Computed values

r2SCAN gives Mg$_4$IrAg$_2$ in R$\bar{3}$m an electron occupation of the 5d subshell per iridium atom of 8.8, a band center ε_5d − E$_F$ of occupied Ir states of -2.00 eV, an electron occupation of the 4d subshell per silver atom of 9.9 and a band center ε_4d − E$_F$ of occupied Ag states of -5.38 eV.